{"formula": "HZO", "sg": "Pc", "case": "(Ta_Hf–Al_Hf) defect complex, chemically ordered alloy, most stable configuration at every charge state", "xc": "DD-r²SCAN", "remark": "the supercell may bias an open shell's anisotropy; not checked against measurements", "slope of the formation energy with tensile biaxial strain in the (001) plane (charge -1, Fermi level at the valence band top) [meV/%]": 69, "slope of the formation energy with tensile strain under uniaxial stress along [100] (charge -1, Fermi level at the valence band top) [meV/%]": 16}
{"formula": "cubic yttria", "sg": "Ia-3", "case": "(Hf_Y–Al_Y) defect complex, most favourable atomic arrangement for each defect charge", "xc": "DD-r²SCAN", "remark": "the supercell may bias an open shell's anisotropy; unreliable, as a carrier is only weakly bound; not checked against measurements", "slope of the formation energy with tensile biaxial strain in the (001) plane (charge 0, minimum over orientations) [meV/%]": 127, "slope of the formation energy with tensile biaxial strain in the (001) plane (charge 0, maximum over orientations) [meV/%]": 154, "slope of the formation energy with tensile strain under uniaxial stress along [110] (charge 0, minimum over orientations) [meV/%]": -16, "slope of the formation energy with tensile strain under uniaxial stress along [110] (charge 0, maximum over orientations) [meV/%]": 119}
{"formula": "β-gallium(III) oxide", "case": "(V_Ga–Ca_Ga) defect complex, most favourable atomic arrangement for each defect charge", "xc": "HSE06 hybrid DFT", "remark": "the supercell may bias an open shell's anisotropy; not checked against measurements", "slope of the formation energy with tensile biaxial strain in the (001) plane (charge -1, Fermi level at the valence band top) [meV/%]": -305, "slope of the formation energy with tensile strain under uniaxial stress along [100] (charge -1, Fermi level at the valence band top) [meV/%]": -103}
{"formula": "orthorhombic disilicon dinitride oxide", "sg": "Cmc21", "case": "(O_N–B_Si) defect complex, most favourable atomic arrangement for each defect charge", "xc": "HSEsol", "remark": "the supercell may bias an open shell's anisotropy; not checked against measurements", "slope of the formation energy with tensile biaxial strain in the (001) plane (charge +1, Fermi level at the valence band top) [meV/%]": 118, "slope of the formation energy with tensile strain under uniaxial stress along [100] (charge +1, Fermi level at the valence band top) [meV/%]": 67}
{"formula": "α-aluminum oxide", "case": "(Mg_Al–Mg_Al) defect complex, most favourable atomic arrangement for each defect charge", "xc": "HSE06 hybrid DFT", "remark": "the supercell may bias an open shell's anisotropy; not checked against measurements", "slope of the formation energy with tensile biaxial strain in the (001) plane (charge 0) [meV/%]": -264, "slope of the formation energy with tensile strain under uniaxial stress along [100] (charge 0, minimum over orientations) [meV/%]": -112, "slope of the formation energy with tensile strain under uniaxial stress along [100] (charge 0, maximum over orientations) [meV/%]": -59}
{"formula": "tetragonal rutile stannic oxide", "case": "Rh_Sn defect, most favourable atomic arrangement for each defect charge", "xc": "DD-r²SCAN", "remark": "the supercell may bias an open shell's anisotropy; not checked against measurements", "slope of the formation energy with tensile biaxial strain in the (001) plane (charge +1, Fermi level at the valence band top) [meV/%]": 116, "slope of the formation energy with tensile strain under uniaxial stress along [100] (charge +1, Fermi level at the valence band top) [meV/%]": 23}
{"formula": "monoclinic zirconium dioxide", "sg": "P21/c", "case": "(Si_Zr–Nb_Zr) defect complex, most favourable atomic arrangement for each defect charge", "xc": "DD-r²SCAN", "remark": "the supercell may bias an open shell's anisotropy; not checked against measurements", "slope of the formation energy with tensile biaxial strain in the (001) plane (charge -1, Fermi level at the valence band top) [meV/%]": 67, "slope of the formation energy with tensile strain under uniaxial stress along [100] (charge -1, Fermi level at the valence band top) [meV/%]": -93}
{"formula": "rutile germania", "case": "(N_O–N_O) defect complex, most favourable atomic arrangement for each defect charge", "xc": "DD-r²SCAN", "remark": "the supercell may bias an open shell's anisotropy; not checked against measurements", "slope of the formation energy with tensile biaxial strain in the (001) plane (charge -1, Fermi level at the valence band top) [meV/%]": -108, "slope of the formation energy with tensile strain under uniaxial stress along [100] (charge -1, Fermi level at the valence band top, minimum over orientations) [meV/%]": -32, "slope of the formation energy with tensile strain under uniaxial stress along [100] (charge -1, Fermi level at the valence band top, maximum over orientations) [meV/%]": -25}
{"formula": "quartz (silicon dioxide)", "sg": "P3221", "case": "(K_i–C_Si) defect complex, most favourable atomic arrangement for each defect charge", "xc": "DD-r²SCAN", "remark": "the supercell may bias an open shell's anisotropy; not checked against measurements", "slope of the formation energy with tensile biaxial strain in the (001) plane (charge 0) [meV/%]": -177, "slope of the formation energy with tensile strain under uniaxial stress along [100] (charge 0, minimum over orientations) [meV/%]": -92, "slope of the formation energy with tensile strain under uniaxial stress along [100] (charge 0, maximum over orientations) [meV/%]": -65}
{"formula": "zircon-type hafnium orthosilicate", "case": "(Si_Hf–N_O) defect complex, most favourable atomic arrangement for each defect charge", "xc": "DD-r²SCAN", "remark": "the supercell may bias an open shell's anisotropy; not checked against measurements", "slope of the formation energy with tensile biaxial strain in the (001) plane (charge 0) [meV/%]": 440, "slope of the formation energy with tensile strain under uniaxial stress along [100] (charge 0, minimum over orientations) [meV/%]": 180, "slope of the formation energy with tensile strain under uniaxial stress along [100] (charge 0, maximum over orientations) [meV/%]": 237}
{"formula": "monoclinic hafnia", "case": "(Sn_Hf–Lu_Hf) defect complex, most favourable atomic arrangement for each defect charge", "xc": "DD-r²SCAN", "remark": "the supercell may bias an open shell's anisotropy; not checked against measurements", "slope of the formation energy with tensile biaxial strain in the (001) plane (charge +1, Fermi level at the valence band top) [meV/%]": -72, "slope of the formation energy with tensile strain under uniaxial stress along [100] (charge +1, Fermi level at the valence band top) [meV/%]": -19}
{"formula": "cubic Sc2O3", "sg": "Ia-3", "case": "N on O's site next to N on O's site, in its lowest form at each charge", "xc": "HSE06 hybrid DFT", "remark": "the supercell may bias an open shell's anisotropy; not checked against measurements", "slope of the formation energy with tensile biaxial strain in the (001) plane (charge +1, Fermi level at the valence band top, minimum over orientations) [meV/%]": -120, "slope of the formation energy with tensile biaxial strain in the (001) plane (charge +1, Fermi level at the valence band top, maximum over orientations) [meV/%]": 110, "slope of the formation energy with tensile strain under uniaxial stress along [110] (charge +1, Fermi level at the valence band top, minimum over orientations) [meV/%]": -46, "slope of the formation energy with tensile strain under uniaxial stress along [110] (charge +1, Fermi level at the valence band top, maximum over orientations) [meV/%]": 82}
{"formula": "cubic magnesia", "sg": "Fm-3m", "case": "Ni_Mg defect, most favourable atomic arrangement for each defect charge", "xc": "r2SCAN meta-GGA", "remark": "the supercell may bias an open shell's anisotropy; not checked against measurements", "slope of the formation energy with tensile biaxial strain in the (001) plane (charge -1, Fermi level at the valence band top, minimum over orientations) [meV/%]": -105, "slope of the formation energy with tensile biaxial strain in the (001) plane (charge -1, Fermi level at the valence band top, maximum over orientations) [meV/%]": -22, "slope of the formation energy with tensile strain under uniaxial stress along [110] (charge -1, Fermi level at the valence band top, minimum over orientations) [meV/%]": -50, "slope of the formation energy with tensile strain under uniaxial stress along [110] (charge -1, Fermi level at the valence band top, maximum over orientations) [meV/%]": -11}
{"formula": "rhombohedral LaAlO3", "sg": "R-3c", "case": "Zn on Al's site, in its lowest form at each charge", "xc": "r2SCAN meta-GGA", "remark": "rough, as the host's stress is far from linear; the supercell may bias an open shell's anisotropy; not checked against measurements", "slope of the formation energy with tensile biaxial strain in the (001) plane (charge +1, Fermi level at the valence band top) [meV/%]": -154, "slope of the formation energy with tensile strain under uniaxial stress along [100] (charge +1, Fermi level at the valence band top, minimum over orientations) [meV/%]": -53, "slope of the formation energy with tensile strain under uniaxial stress along [100] (charge +1, Fermi level at the valence band top, maximum over orientations) [meV/%]": -16}